tetragonal Ca2La4As3N2 (I4/mmm, no. 139), neutral As-on-N antisite, 33-atom cell / PBEsol / density of states N(E) averaged over approximately E_F ± 0.4 eV: 0.238 states/eV per atom